Crystal; Space group; Case; Theory; Mean atomic volume [Å3/atom]
trigonal Be3Hg2ZnS6; P3m1; under biaxial strain of -1.2% in the (0001) plane; r2SCAN meta-GGA; 18.4